Simulation summary

Conduction electrons in GaCuTe₂ (P3m1) was studied in HSE06 + SOC, where its maximum power factor per unit relaxation time (PF/τ) for Seebeck magnitudes ≥ 100 μV/K at 600 K equals 40 ×10¹⁰ W/(m K² s).
the 1L-WSe₂/Mg(101̄0) interface was studied in r2SCAN+rVV10, where its vacuum level shift on adding the 2D layer equals 0.379 eV.